Calculated properties

## gaseous GeCl3(dmp), name: trichloro(3-dimethylaminopropyl)germane
binary-encounter-Bethe (BEB) theory on Hartree-Fock orbitals with an ωB97M-V threshold results
remark: not checked against measurements
total electron-impact ionization cross section at 70 eV: 26.7 Å²
total electron-impact ionization cross section at 100 eV: 25.9 Å²
total electron-impact ionization cross section at 200 eV: 20.4 Å²
total electron-impact ionization cross section at 500 eV: 11.8 Å²
total electron-impact ionization cross section at 1000 eV: 7.15 Å²

## gaseous Te(OH)(OEt), name: ethoxo(hydroxo)tellurium
binary-encounter-Bethe (BEB) theory on Hartree-Fock orbitals with an ωB97M-V threshold results
remark: not checked against measurements
total electron-impact ionization cross section at 70 eV: 12.9 Å²
total electron-impact ionization cross section at 100 eV: 12.6 Å²
total electron-impact ionization cross section at 200 eV: 10.1 Å²
total electron-impact ionization cross section at 500 eV: 6.00 Å²
total electron-impact ionization cross section at 1000 eV: 3.65 Å²

## gaseous SeMe(iPr), name: isopropyl(methyl)selenium
binary-encounter-Bethe (BEB) theory on Hartree-Fock orbitals with an ωB97M-V threshold results
remark: not checked against measurements
total electron-impact ionization cross section at 70 eV: 15.5 Å²
total electron-impact ionization cross section at 100 eV: 14.8 Å²
total electron-impact ionization cross section at 200 eV: 11.4 Å²
total electron-impact ionization cross section at 500 eV: 6.53 Å²
total electron-impact ionization cross section at 1000 eV: 3.92 Å²

## gaseous ReO2(NH2), name: amidodioxorhenium
binary-encounter-Bethe (BEB) theory on Hartree-Fock orbitals with an ωB97M-V threshold results
remark: not checked against measurements; Hartree-Fock's electronic state may differ from DFT's
total electron-impact ionization cross section at 70 eV: 9.08 Å²
total electron-impact ionization cross section at 100 eV: 9.20 Å²
total electron-impact ionization cross section at 200 eV: 7.80 Å²
total electron-impact ionization cross section at 500 eV: 4.83 Å²
total electron-impact ionization cross section at 1000 eV: 2.99 Å²

## gaseous PBr, name: phosphorus monobromide
binary-encounter-Bethe (BEB) theory on Hartree-Fock orbitals with an ωB97M-V threshold results
remark: not checked against measurements
total electron-impact ionization cross section at 70 eV: 7.72 Å²
total electron-impact ionization cross section at 100 eV: 7.12 Å²
total electron-impact ionization cross section at 200 eV: 5.23 Å²
total electron-impact ionization cross section at 500 eV: 2.88 Å²
total electron-impact ionization cross section at 1000 eV: 1.70 Å²

## gaseous VBr3, name: vanadium tribromide
binary-encounter-Bethe (BEB) theory on Hartree-Fock orbitals with an ωB97M-V threshold results
remark: not checked against measurements; its ionization threshold is unsure; Hartree-Fock's electronic state may differ from DFT's
total electron-impact ionization cross section at 70 eV: 14.4 Å²
total electron-impact ionization cross section at 100 eV: 13.6 Å²
total electron-impact ionization cross section at 200 eV: 10.4 Å²
total electron-impact ionization cross section at 500 eV: 5.97 Å²
total electron-impact ionization cross section at 1000 eV: 3.59 Å²

## gaseous MoCl, name: molybdenum monochloride
binary-encounter-Bethe (BEB) theory on Hartree-Fock orbitals with an ωB97M-V threshold results
remark: not checked against measurements; Hartree-Fock's electronic state may differ from DFT's
total electron-impact ionization cross section at 70 eV: 9.18 Å²
total electron-impact ionization cross section at 100 eV: 8.73 Å²
total electron-impact ionization cross section at 200 eV: 6.76 Å²
total electron-impact ionization cross section at 500 eV: 3.91 Å²
total electron-impact ionization cross section at 1000 eV: 2.35 Å²

## gaseous RhF(NH2), name: amidofluororhodium
binary-encounter-Bethe (BEB) theory on Hartree-Fock orbitals with an ωB97M-V threshold results
remark: not checked against measurements; its ionization threshold is unsure; Hartree-Fock's electronic state may differ from DFT's; a ground state's spin is unsure
total electron-impact ionization cross section at 70 eV: 7.90 Å²
total electron-impact ionization cross section at 100 eV: 8.09 Å²
total electron-impact ionization cross section at 200 eV: 6.99 Å²
total electron-impact ionization cross section at 500 eV: 4.42 Å²
total electron-impact ionization cross section at 1000 eV: 2.76 Å²

## gaseous HfH(NMe2)3, name: tris(dimethylamido)hydridohafnium
binary-encounter-Bethe (BEB) theory on Hartree-Fock orbitals with an ωB97M-V threshold results
remark: not checked against measurements; Hartree-Fock's electronic state may differ from DFT's
total electron-impact ionization cross section at 70 eV: 27.6 Å²
total electron-impact ionization cross section at 100 eV: 26.9 Å²
total electron-impact ionization cross section at 200 eV: 21.5 Å²
total electron-impact ionization cross section at 500 eV: 12.6 Å²
total electron-impact ionization cross section at 1000 eV: 7.66 Å²

## gaseous AlF(NH2), name: amidofluoroaluminium
binary-encounter-Bethe (BEB) theory on Hartree-Fock orbitals with an ωB97M-V threshold results
remark: not checked against measurements
total electron-impact ionization cross section at 70 eV: 6.15 Å²
total electron-impact ionization cross section at 100 eV: 6.07 Å²
total electron-impact ionization cross section at 200 eV: 4.95 Å²
total electron-impact ionization cross section at 500 eV: 3.00 Å²
total electron-impact ionization cross section at 1000 eV: 1.84 Å²

## gaseous SbHF, name: fluorohydridoantimony
binary-encounter-Bethe (BEB) theory on Hartree-Fock orbitals with an ωB97M-V threshold results
remark: not checked against measurements
total electron-impact ionization cross section at 70 eV: 5.52 Å²
total electron-impact ionization cross section at 100 eV: 5.30 Å²
total electron-impact ionization cross section at 200 eV: 4.18 Å²
total electron-impact ionization cross section at 500 eV: 2.47 Å²
total electron-impact ionization cross section at 1000 eV: 1.50 Å²

## gaseous GeH3Ph, name: phenylgermane
binary-encounter-Bethe (BEB) theory on Hartree-Fock orbitals with an ωB97M-V threshold results
remark: not checked against measurements
total electron-impact ionization cross section at 70 eV: 16.8 Å²
total electron-impact ionization cross section at 100 eV: 16.1 Å²
total electron-impact ionization cross section at 200 eV: 12.5 Å²
total electron-impact ionization cross section at 500 eV: 7.24 Å²
total electron-impact ionization cross section at 1000 eV: 4.36 Å²

## gaseous InMe2(iPr), name: isopropyldimethylindium
binary-encounter-Bethe (BEB) theory on Hartree-Fock orbitals with an ωB97M-V threshold results
remark: not checked against measurements
total electron-impact ionization cross section at 70 eV: 18.6 Å²
total electron-impact ionization cross section at 100 eV: 18.1 Å²
total electron-impact ionization cross section at 200 eV: 14.4 Å²
total electron-impact ionization cross section at 500 eV: 8.56 Å²
total electron-impact ionization cross section at 1000 eV: 5.22 Å²

## gaseous MgEt2, name: diethylmagnesium
binary-encounter-Bethe (BEB) theory on Hartree-Fock orbitals with an ωB97M-V threshold results
remark: not checked against measurements
total electron-impact ionization cross section at 70 eV: 15.0 Å²
total electron-impact ionization cross section at 100 eV: 14.3 Å²
total electron-impact ionization cross section at 200 eV: 10.9 Å²
total electron-impact ionization cross section at 500 eV: 6.22 Å²
total electron-impact ionization cross section at 1000 eV: 3.72 Å²

## gaseous TiCl3, name: titanium trichloride
binary-encounter-Bethe (BEB) theory on Hartree-Fock orbitals with an ωB97M-V threshold results
remark: not checked against measurements; Hartree-Fock's electronic state may differ from DFT's
total electron-impact ionization cross section at 70 eV: 12.5 Å²
total electron-impact ionization cross section at 100 eV: 12.0 Å²
total electron-impact ionization cross section at 200 eV: 9.42 Å²
total electron-impact ionization cross section at 500 eV: 5.48 Å²
total electron-impact ionization cross section at 1000 eV: 3.31 Å²

## gaseous MoCl(OH), name: chloro(hydroxo)molybdenum
binary-encounter-Bethe (BEB) theory on Hartree-Fock orbitals with an ωB97M-V threshold results
remark: not checked against measurements; Hartree-Fock's electronic state may differ from DFT's
total electron-impact ionization cross section at 70 eV: 9.79 Å²
total electron-impact ionization cross section at 100 eV: 9.60 Å²
total electron-impact ionization cross section at 200 eV: 7.74 Å²
total electron-impact ionization cross section at 500 eV: 4.62 Å²
total electron-impact ionization cross section at 1000 eV: 2.82 Å²

## gaseous CaH2, name: calcium dihydride
binary-encounter-Bethe (BEB) theory on Hartree-Fock orbitals with an ωB97M-V threshold results
remark: not checked against measurements
total electron-impact ionization cross section at 70 eV: 5.40 Å²
total electron-impact ionization cross section at 100 eV: 4.67 Å²
total electron-impact ionization cross section at 200 eV: 3.15 Å²
total electron-impact ionization cross section at 500 eV: 1.63 Å²
total electron-impact ionization cross section at 1000 eV: 0.942 Å²

## gaseous CH3CHF, name: 1-fluoroethyl radical
binary-encounter-Bethe (BEB) theory on Hartree-Fock orbitals with an ωB97M-V threshold results
remark: not checked against measurements
total electron-impact ionization cross section at 70 eV: 5.78 Å²
total electron-impact ionization cross section at 100 eV: 5.87 Å²
total electron-impact ionization cross section at 200 eV: 4.94 Å²
total electron-impact ionization cross section at 500 eV: 3.04 Å²
total electron-impact ionization cross section at 1000 eV: 1.88 Å²

## gaseous HfCl2(NH2)2, name: diamidodichlorohafnium
binary-encounter-Bethe (BEB) theory on Hartree-Fock orbitals with an ωB97M-V threshold results
remark: not checked against measurements; Hartree-Fock's electronic state may differ from DFT's
total electron-impact ionization cross section at 70 eV: 14.9 Å²
total electron-impact ionization cross section at 100 eV: 14.5 Å²
total electron-impact ionization cross section at 200 eV: 11.5 Å²
total electron-impact ionization cross section at 500 eV: 6.75 Å²
total electron-impact ionization cross section at 1000 eV: 4.09 Å²

## gaseous Ir(OH), name: hydroxoiridium
binary-encounter-Bethe (BEB) theory on Hartree-Fock orbitals with an ωB97M-V threshold results
remark: not checked against measurements; its ionization threshold is unsure; Hartree-Fock's electronic state may differ from DFT's
total electron-impact ionization cross section at 70 eV: 8.13 Å²
total electron-impact ionization cross section at 100 eV: 8.01 Å²
total electron-impact ionization cross section at 200 eV: 6.56 Å²
total electron-impact ionization cross section at 500 eV: 3.98 Å²
total electron-impact ionization cross section at 1000 eV: 2.45 Å²

## gaseous MoCl2(NMe2), name: dichloro(dimethylamido)molybdenum
binary-encounter-Bethe (BEB) theory on Hartree-Fock orbitals with an ωB97M-V threshold results
remark: not checked against measurements; Hartree-Fock's electronic state may differ from DFT's
total electron-impact ionization cross section at 70 eV: 17.9 Å²
total electron-impact ionization cross section at 100 eV: 17.4 Å²
total electron-impact ionization cross section at 200 eV: 13.9 Å²
total electron-impact ionization cross section at 500 eV: 8.13 Å²
total electron-impact ionization cross section at 1000 eV: 4.93 Å²

## gaseous Se(OEt), name: ethoxoselenium
binary-encounter-Bethe (BEB) theory on Hartree-Fock orbitals with an ωB97M-V threshold results
remark: not checked against measurements
total electron-impact ionization cross section at 70 eV: 10.5 Å²
total electron-impact ionization cross section at 100 eV: 10.2 Å²
total electron-impact ionization cross section at 200 eV: 8.10 Å²
total electron-impact ionization cross section at 500 eV: 4.75 Å²
total electron-impact ionization cross section at 1000 eV: 2.88 Å²

## gaseous InO, name: indium monoxide
binary-encounter-Bethe (BEB) theory on Hartree-Fock orbitals with an ωB97M-V threshold results
remark: not checked against measurements
total electron-impact ionization cross section at 70 eV: 5.48 Å²
total electron-impact ionization cross section at 100 eV: 5.48 Å²
total electron-impact ionization cross section at 200 eV: 4.66 Å²
total electron-impact ionization cross section at 500 eV: 2.97 Å²
total electron-impact ionization cross section at 1000 eV: 1.87 Å²

## gaseous ZnMe(OMe), name: methoxo(methyl)zinc
binary-encounter-Bethe (BEB) theory on Hartree-Fock orbitals with an ωB97M-V threshold results
remark: not checked against measurements
total electron-impact ionization cross section at 70 eV: 10.1 Å²
total electron-impact ionization cross section at 100 eV: 10.1 Å²
total electron-impact ionization cross section at 200 eV: 8.55 Å²
total electron-impact ionization cross section at 500 eV: 5.40 Å²
total electron-impact ionization cross section at 1000 eV: 3.41 Å²